Relaxed structures from a DFT study of the reaction N-H* + Zr(NMe2)4 → N-Zr(NMe2)3* + HNMe2 (first ligand exchange) on TiN(111), with a full layer of NH in the places of the next N

They can include metastable forms and reference structures, such as a clean host or a free molecule. Learned potentials proposed many of the starting structures, and made any amorphous part.

A slab (C6H29N51O12Ti48Zr), relaxed in r2SCAN+rVV10 with the first 48 atoms held:
147
Lattice="10.3475 0 0 -5.1737 8.9612 0 0 0 30" pbc="T T F"
O 1.725 0 6
O 6.898 0 6
O -0.862 1.494 6
O 4.312 1.494 6
O 1.725 2.987 6
O 6.898 2.987 6
O -0.862 4.481 6
O 4.312 4.481 6
O -3.449 5.974 6
O 1.725 5.974 6
O -0.862 7.468 6
O 4.312 7.468 6
Ti 3.449 0 6.95
Ti 8.623 0 6.95
Ti 0.862 1.494 6.95
Ti 6.036 1.494 6.95
Ti -1.725 2.987 6.95
Ti 3.449 2.987 6.95
Ti 0.862 4.481 6.95
Ti 6.036 4.481 6.95
Ti -1.725 5.974 6.95
Ti 3.449 5.974 6.95
Ti -4.312 7.468 6.95
Ti 0.862 7.468 6.95
N 0 0 8.17
N 5.174 0 8.17
N 2.587 1.494 8.17
N 7.761 1.494 8.17
N 0 2.987 8.17
N 5.174 2.987 8.17
N -2.587 4.481 8.17
N 2.587 4.481 8.17
N 0 5.974 8.17
N 5.174 5.974 8.17
N -2.587 7.468 8.17
N 2.587 7.468 8.17
Ti 1.725 0 9.389
Ti 6.898 0 9.389
Ti -0.862 1.494 9.389
Ti 4.312 1.494 9.389
Ti 1.725 2.987 9.389
Ti 6.898 2.987 9.389
Ti -0.862 4.481 9.389
Ti 4.312 4.481 9.389
Ti -3.449 5.974 9.389
Ti 1.725 5.974 9.389
Ti -0.862 7.468 9.389
Ti 4.312 7.468 9.389
N 8.622 0.003 10.611
N 0.862 1.493 10.608
N 6.037 1.492 10.613
N -1.726 2.992 10.608
N 3.449 2.983 10.607
N 0.864 4.484 10.612
N 6.034 4.481 10.61
N -1.722 5.977 10.613
N 3.449 5.972 10.613
N 0.865 7.468 10.612
N 6.033 7.467 10.61
N -1.721 8.958 10.615
Ti 2.586 1.495 11.83
Ti 7.761 1.509 11.832
Ti -0.001 2.987 11.819
Ti 5.168 2.983 11.827
Ti 2.59 4.463 11.833
Ti 7.757 4.485 11.836
Ti 0.003 5.985 11.835
Ti 5.181 5.981 11.84
Ti -2.598 7.465 11.831
Ti 2.592 7.467 11.839
Ti -5.168 8.957 11.831
Ti 0.004 8.955 11.836
N 9.48 1.488 13.038
N -0.864 4.479 13.044
N 4.303 4.486 13.046
N -3.448 8.951 13.048
N 4.313 1.498 13.052
N 1.721 2.98 13.051
N 6.891 2.993 13.053
N -3.448 5.982 13.057
N 1.72 5.977 13.05
N -0.845 7.468 13.057
N 4.323 7.468 13.057
N 1.723 8.959 13.054
Ti 0.861 1.502 14.24
Ti 6.033 4.474 14.244
Ti 3.451 0.006 14.271
Ti 6.05 1.505 14.301
Ti 3.445 2.991 14.304
Ti 8.621 2.984 14.289
Ti 0.864 4.474 14.28
Ti -1.736 5.981 14.287
Ti 3.421 5.98 14.277
Ti -4.306 7.464 14.3
Ti 3.435 8.955 14.271
Ti 0.921 7.47 14.377
N 7.762 1.514 15.339
N -0.006 2.979 15.345
N 2.579 4.466 15.346
N 7.752 4.487 15.343
N -0.012 5.966 15.341
N -2.581 7.483 15.346
N 5.173 0.008 15.362
N 2.573 1.482 15.353
N 5.168 3.002 15.363
N 2.613 7.468 15.353
N 5.14 8.926 15.431
N 5.112 6.019 15.461
H 0.334 0.393 16.281
H 7.917 1.265 16.323
H 7.796 4.342 16.347
H 2.643 4.653 16.347
H 5.381 5.481 16.287
H 5.159 0.049 16.377
H 2.596 1.521 16.368
H 0.025 2.986 16.36
H 5.187 2.967 16.379
H -0.055 5.894 16.35
H -2.576 7.573 16.355
Zr 3.994 7.464 17.082
H -3.242 5.963 17.209
H 1.014 6.752 17.69
N 8.521 0.311 18.015
H -1.284 2.365 18.046
H 1.034 5.002 17.989
H 0.077 1.219 18.107
N 2.912 5.985 18.135
C -3.426 6.325 18.219
H 1.34 8.688 18.241
H 6.764 1.479 18.259
C 1.477 5.969 18.294
N 5.716 7.109 18.283
C 9.393 1.384 18.437
H -2.535 6.899 18.535
C 7.199 0.51 18.569
H 3.118 3.92 18.562
H 4.579 4.9 18.812
C 3.492 4.903 18.903
H 6.878 5.451 18.895
H 1.182 6.132 19.343
H 9.425 1.48 19.534
H 7.207 0.504 19.671
C 5.516 7.519 19.668
H 4.57 8.046 19.796
H 3.24 4.975 19.973
H -4.021 8.18 20.013
H 5.505 6.646 20.341

A slab (C6H29N51O12Ti48Zr), relaxed in r2SCAN+rVV10 with the first 48 atoms held:
147
Lattice="10.3475 0 0 -5.1737 8.9612 0 0 0 30" pbc="T T F"
O 1.725 0 6
O 6.898 0 6
O -0.862 1.494 6
O 4.311 1.494 6
O 1.725 2.987 6
O 6.898 2.987 6
O -0.862 4.481 6
O 4.311 4.481 6
O -3.449 5.974 6
O 1.725 5.974 6
O -0.862 7.468 6
O 4.312 7.468 6
Ti 3.449 0 6.95
Ti 8.623 0 6.95
Ti 0.862 1.494 6.95
Ti 6.036 1.494 6.95
Ti -1.725 2.987 6.95
Ti 3.449 2.987 6.95
Ti 0.862 4.481 6.95
Ti 6.036 4.481 6.95
Ti -1.725 5.974 6.95
Ti 3.449 5.974 6.95
Ti -4.311 7.468 6.95
Ti 0.862 7.468 6.95
N 0 0 8.169
N 5.174 0 8.169
N 2.587 1.494 8.169
N 7.761 1.494 8.169
N 0 2.987 8.169
N 5.174 2.987 8.169
N -2.587 4.481 8.169
N 2.587 4.481 8.169
N 0 5.974 8.169
N 5.174 5.974 8.169
N -2.587 7.468 8.169
N 2.587 7.468 8.169
Ti 1.725 0 9.389
Ti 6.898 0 9.389
Ti -0.862 1.494 9.389
Ti 4.311 1.494 9.389
Ti 1.725 2.987 9.389
Ti 6.898 2.987 9.389
Ti -0.862 4.481 9.389
Ti 4.311 4.481 9.389
Ti -3.449 5.974 9.389
Ti 1.725 5.974 9.389
Ti -0.862 7.468 9.389
Ti 4.312 7.468 9.389
N 8.621 0.002 10.614
N 0.857 1.492 10.612
N 6.039 1.492 10.612
N -1.722 2.988 10.613
N 3.45 2.985 10.605
N 0.863 4.485 10.609
N 6.04 4.481 10.606
N -1.721 5.975 10.613
N 3.449 5.975 10.61
N 0.862 7.469 10.614
N 6.032 7.469 10.611
N -1.726 8.959 10.611
Ti 5.169 0.003 11.831
Ti 2.582 1.495 11.829
Ti 7.764 1.501 11.836
Ti 0.008 2.999 11.827
Ti 5.176 2.993 11.826
Ti -2.585 4.483 11.837
Ti 2.587 4.473 11.821
Ti 0.002 5.974 11.845
Ti 5.181 5.97 11.825
Ti -2.598 7.466 11.824
Ti 2.59 7.468 11.839
Ti 5.171 8.958 11.849
N 4.311 1.501 13.041
N 1.717 2.992 13.049
N 4.311 4.486 13.031
N 1.727 5.969 13.048
N -0.85 7.465 13.049
N 9.476 1.483 13.055
N 6.896 2.989 13.051
N -0.86 4.478 13.057
N -3.448 5.981 13.054
N 4.314 7.467 13.054
N -3.453 8.958 13.052
N 1.727 8.957 13.062
Ti 3.461 2.98 14.231
Ti 3.461 5.973 14.243
Ti 3.438 0.002 14.26
Ti 0.858 1.498 14.286
Ti 6.03 1.505 14.289
Ti -1.724 2.989 14.281
Ti 0.863 4.484 14.298
Ti 6.038 4.47 14.255
Ti -1.72 5.975 14.293
Ti 0.9 7.469 14.347
Ti 6.029 7.467 14.3
Ti 3.414 8.916 14.36
N -0.003 0.017 15.345
N 5.156 0.01 15.333
N 2.588 1.505 15.334
N 5.161 2.994 15.347
N 7.756 1.499 15.362
N 0.002 2.988 15.363
N 7.748 4.484 15.355
N 2.576 4.552 15.436
N -0.021 5.977 15.353
N 5.134 5.985 15.432
N 2.592 7.43 15.366
N -2.586 7.472 15.353
H 2.813 3.927 16.206
H 5.123 0.047 16.344
H 2.615 1.446 16.345
H 5.529 5.696 16.327
H 10.274 0.031 16.356
H 7.756 1.512 16.378
H -0.021 3 16.378
H 5.129 3.071 16.36
H -2.563 4.465 16.37
H 0.149 5.995 16.362
H -2.472 7.473 16.361
Zr 3.105 6.234 17.189
H -4.192 7.516 17.319
H 2.144 3.117 17.75
H 1.331 8.499 17.766
H 3.712 2.317 17.991
H -0.312 7.835 17.956
N 3.742 4.437 18.188
N 1.269 6.437 18.166
C 3.076 3.161 18.322
C 0.73 7.77 18.319
C 5.735 7.808 18.28
N 4.336 7.459 18.365
H -4.449 8.894 18.404
H 5.637 3.574 18.608
H -0.552 5.472 18.647
H 0.908 4.484 18.847
H 5.516 5.319 18.909
C 4.967 4.38 18.963
C 0.51 5.492 18.952
H -4.023 7.325 19.079
H 2.815 2.952 19.373
H 0.714 8.083 19.375
C 3.859 7.804 19.697
H 2.823 7.501 19.841
H 3.933 8.887 19.883
H 4.77 4.167 20.027
H 0.524 5.748 20.024
H 4.463 7.304 20.471
